Computed values

| compound | symmetry | system | functional | r2SCAN molecular adsorption energy of H$_{2}$ [eV] |
|---|---|---|---|---|
| ScNbC$_{2}$ | R$\bar{3}$m | (10$\bar{1}$4) surface | DFT-r2SCAN | -0.14 |
| Y3GeS2 | Immm | (103) surface | DFT-r2SCAN | -0.21 |
| Sc$_{6}$Ga$_{2}$N | Fm$\bar{3}$m | (100) surface | DFT-r2SCAN | -0.18 |
| Zr$_{5}$Sn$_{3}$N | P6$_{3}$/mcm | (11$\bar{2}$2) surface | DFT-r2SCAN | -0.43 |
| ScTi$_{2}$N$_{3}$ | P$\bar{3}$m1 | (01$\bar{1}$4) surface | DFT-r2SCAN | -0.10 |
| BaAg$_{2}$GeS$_{4}$ | I$\bar{4}$2m | (001) surface | DFT-r2SCAN | -0.09 |
| CaZn$_{2}$As$_{2}$ | P$\bar{3}$m1 | (11$\bar{2}$0) surface | DFT-r2SCAN | -0.13 |
| CaZnBi$_{2}$ | P4/nmm | (102) surface | DFT-r2SCAN | -0.13 |
| Sc$_{5}$O$_{6}$ | C2/m | (131) surface | DFT-r2SCAN | -0.10 |
| SrGaAs | Pnma | (210) surface | DFT-r2SCAN | -0.09 |
| CaV2O6 | C2/m | (20-1) surface | DFT-r2SCAN | -0.12 |
| Zr$_{5}$Ge$_{3}$ | P6$_{3}$/mcm | (0001) surface | DFT-r2SCAN | -0.32 |
| Mg3TeO6 | R-3 | (01-12) surface | DFT-r2SCAN | -0.24 |
| InGa2As3 | Cc | (010) surface | DFT-r2SCAN | -0.05 |
| FeTaO$_{4}$ | I4$_{1}$md | (110) surface | DFT-r2SCAN | -0.20 |
| Y$_{12}$Al$_{3}$O$_{5}$ | Ia$\bar{3}$d | (110) surface | DFT-r2SCAN | -0.20 |